DFT results

uncovered W(110) vs. NH$_2$/NH-terminated amorphous Si$_3$N$_4$ (4.3 and 4.3 per nm² respectively), initial uptake of dichlorobis(cyclopentadienyl)hafnium after the inhibitor (dimethylamino)trimethylsilane (100 Pa; a layer with a one-molecule gap in each cell wherever it stays), precursor pressure of 10 Pa / transition-state theory on rev-vdW-DF2//r2SCAN+rVV10 (no better than guessing on published processes) (remark: this method missed its lab check on sticking probabilities; first steps on ideal surfaces, not a film's selectivity; one patch of a glass that a learned potential made; the limits are for a further step that takes 1 s or no time; the reference surface relaxed to a lower form; the slab has a lower form; this approach missed its lab check on selectivity; uptake on W(110) may be too high) / lower bound on log10(r$_{uptake}$ on W(110) / r$_{uptake}$ on Si$_3$N$_4$) at 250 °C: 6.3 / lower bound on log10(r$_{uptake}$ on W(110) / r$_{uptake}$ on Si$_3$N$_4$) at 350 °C: 3.2 / upper estimate of log10 of the uptake rate on W(110) relative to Si$_3$N$_4$ at 250 °C: 7.3 / upper estimate of log10 of the uptake rate on W(110) relative to Si$_3$N$_4$ at 350 °C: 7.0